In experiments on unstrained Fe3Pt (ordered fcc, Pm-3m), the ordered moment is 2.7 μB (for Fe). Calculations on L12-ordered Fe3Pt (+2.4% equibiaxial strain in (001)) with DFT (r2SCAN) yield a D(E) averaged from about 0.2 eV below to about 0.2 eV above EF of 0.732 states/eV per atom, an average Fermi velocity of 3.787 10⁵ m/s, a spin polarisation near the Fermi level of -69.09 % and a highest spin moment of any atom of 3.027 Bohr magnetons.